BaMgS2 (100) in Pnma, #62, 14.3 Å thick film by PBEsol+D3(BJ) (remark: doubtful: it includes the strain energy of another functional's geometry) -> surface energy per unit area 0.86 J/m²
BSe, C substituting for B in a sheet, 1 in 32 by GGA-PBEsol -> substitution energy 3.24 eV
ordered ZrS1.5Se0.5, substitutional chlorine impurity at the sulfur site (ClS) (site 1 of 3) in a sheet, 1-in-18 replacement by r²SCAN (remark: doubtful) -> workfunction 5.07 eV
Ta2PdS6 in C2/m, N substituting for S (site 2 of 3), 1 in 18 by PET-OMAD-S (machine-learned potential) (remark: doubtful: it includes the strain energy of another functional's geometry) -> substitution energy 1.68 eV
ordered Cs0.4Li0.6I (010) in C2/m, #12, 4.7 Å thick film by LDA (remark: doubtful: it includes the strain energy of another functional's geometry) -> surface energy per unit area 0.22 J/m²
Ba2SrAg6 in P6/mmm by GGA-PBEsol -> elastic constant C33 37.90 GPa, elastic constant C44 20.08 GPa, VRH Poisson's ratio 0.313
HgZn2S2Se (11-20) in R3m, #160, 5.9 Å thick film by MACE-MPA-0 (machine-learned potential) -> surface energy per unit area 0.20 J/m²
Co5InAl4 in P4/mmm, (110) surface, 4.0 Å film by HSE -> DOS within ~0.2 eV of EF 0.258 states/eV per atom, spin polarization near the Fermi level -16.28 %, highest spin moment of any atom 1.776 μ_B
MnPt3 (0001) in P63/mmc, #194, 9.0 Å thick film by r²SCAN -> DOS within ~0.2 eV of EF 0.932 states/eV per atom, spin polarization near the Fermi level -5.67 %, highest spin moment of any atom 4.311 μ_B
ordered Hf0.5Ti0.5N (11-20) in P63/mmc, #194, 4.6 Å thick film by HSE12 (remark: doubtful: it includes the strain energy of another functional's geometry) -> surface energy per unit area 2.78 J/m²
Ti3AlC in Pm-3m, Nb substituting for Ti, 1 in 24 by GGA-PBEsol -> substitution energy 0.62 eV
Pt2Ag5 in C2/m, #12 by r2SCAN+rVV10 -> DOS within ~0.2 eV of EF 0.299 states/eV per atom